DFT results

According to hybrid DFT (HSE06), a (110) slab of tetragonal NiIr4Ru4 (space group I4/mmm) (11.3 Å slab) has an electron work function of 5.45 eV.
At the DFT (r2SCAN) level, a (100) slab of tetragonal Ga2IrTi5 (space group I4/mmm) (9.0 Å slab) shows an electron work function of 4.57 eV.
According to vdW-DF3-opt1, the (100) surface of SrMgZnGa2 (space group I-4m2) (8.7 Å film) has an electron work function of 3.64 eV.
According to DFT (LDA), a (001) slab of tetragonal Ni4YAs2 (space group P42/mnm) (9.3 Å slab) has an electron work function of 4.49 eV.